TASK gives near-interface N_O in an a-HfO$_2$/a-InGa$_3$Zn$_2$O$_8$ stack (site in the amorphous InGa$_3$Zn$_2$O$_8$ film, 0.6 Å off interface 1, bonds to 1 gallium, 1 hafnium and 1 zinc) (remark: one site in one model; a metastable level in HSE06; includes a wider rearrangement of the stack; not converged with the cell's size; the same calculation in HSE06 missed its lab check) an ε(+4/+3) − E$_{VBM}$, a-InGa$_3$Zn$_2$O$_8$ of 1.31 eV.

r²SCAN gives near-interface N_O in an a-Al$_2$O$_3$/a-InGa$_3$Zn$_2$O$_8$ stack (1.8 Å deep in the a-Al$_2$O$_3$ layer measured from interface 1, bonded to 2 Al and 1 Ga) (remark: one site in one model; one charge is only metastable; the glass itself may hold the carrier; includes a wider rearrangement of the stack; not converged with the cell's size; the same calculation in HSE06 missed its lab check) an ε(+3/+2) − E$_{VBM}$, a-InGa$_3$Zn$_2$O$_8$ of 0.17 eV.